Calculated properties

Task: estimate the r2SCAN+rVV10 result for Li(110)/BaPd(010), lattice match 2.
Answer: interface separation energy 0.617 J m⁻², shortest nearest-neighbour distance across the interface 2.80 angstrom and contact potential difference Φ(Li) − Φ(BaPd) 0.983 eV

Q: What does r2SCAN+rVV10 give for SrS(100)/Cu2O(111)?
A: The interface separation energy is 1.19 J m⁻², the shortest nearest-neighbour distance across the interface is 2.20 angstrom and the interfacial dipole is -1.55 eV.

Q: What does r2SCAN+rVV10 give for Ta5Si3(110)/VH2(110)?
A: The interface separation energy is 3.75 J m⁻², the shortest nearest-neighbour distance across the interface is 1.89 angstrom and the contact potential difference Φ(Ta5Si3) − Φ(VH2) is 0.309 eV.

Q: What does r2SCAN+rVV10 give for CaZrO3(010)/GaAs(100), lattice match 2?
A: The interface separation energy is 1.32 J m⁻², the shortest nearest-neighbour distance across the interface is 1.88 angstrom and the interfacial dipole is -1.04 eV.

Q: What does r2SCAN+rVV10 give for Fm-3m Al(100) on Cmcm InVO4(011) (remark: this method failed a lab check: work of separation)?
A: The interface separation energy is 1.77 J m⁻².

Q: What does r2SCAN+rVV10 give for Cu(100)/Pd4Se(001)?
A: The interface separation energy is 3.34 J m⁻², the shortest nearest-neighbour distance across the interface is 2.39 angstrom and the contact potential difference Φ(Cu) − Φ(Pd4Se) is -0.173 eV.

Q: What does r2SCAN+rVV10 give for P6/mmm SrPd5(10-10) on Cmcm Al2TiO5(011) (remark: this method failed a lab check: work of separation)?
A: The interface separation energy is 0.896 J m⁻².

Task: estimate the r2SCAN+rVV10 result for Tc(0001)/AlF3(0001) (remark: this method failed a lab check: work of separation).
Answer: interface separation energy 1.09 J m⁻²

Task: estimate the r2SCAN+rVV10 result for TiN(100)/Cs2O(0001) (remark: this method failed a lab check: work of separation).
Answer: interface separation energy 0.374 J m⁻²

Q: What does r2SCAN+rVV10 give for MgO(100)/BeO(10-10)?
A: The interface separation energy is 0.851 J m⁻², the shortest nearest-neighbour distance across the interface is 1.80 angstrom and the interfacial dipole is -1.70 eV.

Task: estimate the r2SCAN+rVV10 result for PbTi3O7(001)/BAs(111)A, lattice match 2.
Answer: interface separation energy 1.44 J m⁻², shortest nearest-neighbour distance across the interface 1.37 angstrom and interfacial dipole -0.512 eV

Task: estimate the r2SCAN+rVV10 result for TaIr3(111)/TiSi2(001) [Fddd].
Answer: interface separation energy 5.12 J m⁻², shortest nearest-neighbour distance across the interface 2.44 angstrom and contact potential difference Φ(TaIr3) − Φ(TiSi2) 1.80 eV

Q: What does r2SCAN+rVV10 give for the Pt(001)/Li2SiO3(100) interface (remark: this method failed a lab check: a work of adhesion's change between two substrates)?
A: The work of interfacial separation per unit area is 0.770 J m⁻², the adhesion energy Wad (capped at twice the metal's surface energy) is 0.768 J m⁻² and the Young's contact angle is 134 °.

Q: What does r2SCAN+rVV10 give for cubic SrZrO3(100)/Sb2TeSe2(0001)?
A: The interface separation energy is 0.399 J m⁻² and the shortest nearest-neighbour distance across the interface is 3.22 angstrom.

Q: What does r2SCAN+rVV10 give for Fm-3m Co2FeAl(100) on P4/nmm PaAs2(001)?
A: The interface separation energy is 4.40 J m⁻², the shortest nearest-neighbour distance across the interface is 2.38 angstrom and the contact potential difference Φ(Co2FeAl) − Φ(PaAs2) is -0.387 eV.

Task: estimate the r2SCAN+rVV10 result for P213 RuSi(110) on Pm-3m Ca3SnO(110).
Answer: interface separation energy 2.00 J m⁻², shortest nearest-neighbour distance across the interface 2.71 angstrom and interfacial dipole 3.01 eV

Task: estimate the r2SCAN+rVV10 result for Im-3m Nb(110) on Pbam PbZrO3(100) (remark: this method failed a lab check: work of separation).
Answer: interface separation energy 1.18 J m⁻²

Task: estimate the r2SCAN+rVV10 result for InGaSb2(001) [zincblende (100)]/Cu2HgSiTe4(001).
Answer: interface separation energy 1.04 J m⁻², shortest nearest-neighbour distance across the interface 2.51 angstrom and interfacial dipole 0.163 eV

Task: estimate the r2SCAN+rVV10 result for P213 PdGa(100) on I-42d ZnSiAs2(100) (remark: this method failed a lab check: work of separation).
Answer: interface separation energy 1.12 J m⁻²

Task: estimate the r2SCAN+rVV10 result for P3121 Te(10-10) on R3c ZnSnO3(11-20).
Answer: interface separation energy 0.632 J m⁻², shortest nearest-neighbour distance across the interface 2.24 angstrom and interfacial dipole -1.17 eV

Q: What does r2SCAN+rVV10 give for Ag2SeO4(001)/Si(111)?
A: The interface separation energy is 2.93 J m⁻², the shortest nearest-neighbour distance across the interface is 1.61 angstrom and the interfacial dipole is 0.738 eV.

Task: estimate the r2SCAN+rVV10 result for As(0001)/AlNbO4(20-1) (remark: this method failed a lab check: work of separation).
Answer: interface separation energy 0.236 J m⁻²

Q: What does r2SCAN+rVV10 give for Pmmn CuTe(001) on Fm-3m TaN(100)?
A: The interface separation energy is 1.13 J m⁻², the shortest nearest-neighbour distance across the interface is 2.95 angstrom and the contact potential difference Φ(CuTe) − Φ(TaN) is 1.50 eV.

Task: estimate the r2SCAN+rVV10 result for I4/mcm W2B(211) on P63/mmc Ru(10-10), fit 2.
Answer: interface separation energy 5.98 J m⁻², shortest nearest-neighbour distance across the interface 2.11 angstrom and contact potential difference Φ(W2B) − Φ(Ru) -0.0590 eV